Within rigid-ion Morse (force field), the (100) GeTiO4 surface (Cmmm) (16.2 Å thick) is found to have a surface energy per unit area of 1.86 J/m².

Within PBE, a two-dimensional crystal of iron(III) chloride (FeCl3) (remark: not the ground state) is found to have a net magnetic moment μ of 1.25 μB per atom.

Within PBEsol, Ca2Si3B (R32) is found to have a DOS within ~0.4 eV of E_F of 0.283 states/eV per atom.

Zn_{Al} in TiWAlC (P-3m1) (dopant: Zn, 25%) was studied in LDA, where its DOS within ~0.4 eV of E_F equals 0.417 states/eV per atom.

Ta_{Cr}× in chromium(III) tantalate (CrTaO4) (Cmmm) (biaxially strained by -3% in the (001) plane (tetragonal {001}), cell of 24 atoms, relative to the elemental phases) was studied in PBEsol (remark: doubtful: it includes the strain energy of another functional's geometry), where its defect formation enthalpy ΔH_f equals -1.20 eV.

the (110) MoCrAl surface (I4mm) (10.8 Å thick) was studied in PBE (remark: doubtful: it includes the strain energy of another functional's geometry), where its surface energy per unit area equals 2.15 J/m².

Mg2Zn2S3Se (Pmm2) was studied in r2SCAN, where its ρ equals 3.370 g/cc, its mean NN distance equals 2.386 Å, its lattice parameter a equals 3.939 Å, its lattice parameter b equals 7.916 Å, its cell parameter along the c axis equals 5.603 Å and its mean interatomic distance between zinc and its 4 nearest neighbouring atoms equals 2.383 Å.

A neutral Sc vacancy (site 2 of 2) in Sc3Y2N5 (I4/mmm) (50-atom cell, from the pure elements) was studied in PBE, where its defect formation enthalpy ΔH_f equals 8.44 eV.